Simulation summary

Ba11C2N10 (P4_2/mnm) | HSE06 | theoretical band gap 1.19 eV
Al3ZnZr2 (P6_3/mmc) | LDA | volume 16.6 Å³/atom